Computed values

compound, system, method, remark, overall energy of reaction per atom etched [eV]
AlF₃ in the amorphous phase, "reaction Al* + 3 F* + Hhfac(g) → Al vacancy + AlF2(hfac)(g) + HF(g) at a top Al atom (originally bonded to 5 F), lateral cell area of 1.39 nm²", r2SCAN+rVV10, this method missed its lab check on which materials etch; one site of one small amorphous model, 3.44